Computed values

When Hf9Li3N11 (space group P63mc, hexagonal) is calculated with DFT-r2SCAN, the formation energy is -1.73 eV/atom.
We ran r²SCAN+rVV10 on MgN2W (space group P21/m, monoclinic) and found that its ρ_calc is 9.88 g/cm^3, its energy relative to competing phases is 244 meV per atom, its E_coh per atom is 5.85 eV/atom and its DOS(EF) is 0.24 per eV per atom.
When lutetium monoxide (LuO) (space group Fm-3m, cubic) is calculated with DFT-r2SCAN, the volume per atom is 12.8 Å³ per atom.
We ran DFT-r2SCAN on Li24MgP4Zn7(10-10) (space group P3m1, trigonal) (remark: perhaps lowered by a distortion) and found that its surface energy is 0.68 J m-2.